formula, system, functional, remark, shortest Ti–Si bond [angstrom], largest bond length d(Ti–Si) [angstrom], shortest Ti–O bond length to the adsorbate [angstrom], largest Ti(surface)–O(adsorbate) bond distance [angstrom]
bare C54-TiSi2(001), "surface Ti atom (bonded to 6 Si, and to 2 O of the adsorbate; 0.1 Å above the adsorbate-free surface's top heavy atom) beside intact adsorbed RuO4, coverage 0.64 per nm²", r2SCAN+rVV10, "the thin slab distorts; the surface is metastable, as it has a lower form; partly dissociated, with a bond stretched by over 18%; at best metastable, as a reacted form is lower; a bond of the surface opens", 2.53, 3.06, 2.03, 2.16